With PBE0, we obtain for the Sr-Y pair (SrHf–YHf) in ferroelectric orthorhombic HfO2 (remark: the host may rearrange around Sr_Hf–Y_Hf(+1); the host may rearrange around Sr_Hf(+1)) a binding energy (positive if they attract) (Sr_Hf(+1) + Y_Hf(0) → Sr_Hf–Y_Hf(+1)) of 0.43 eV.